Simulation summary

r2SCAN+rVV10 predicts that Rb2AgGaI6 in No. 14 has a calculated energy gap of 0.7 eV.
HSE06 gives MoO3-II in P21/m a calculated energy gap of 3.3 eV. As measured, MoO3 (orthorhombic layer structure, Pbnm, Pnma) has a band gap of 3.05 eV (298 K).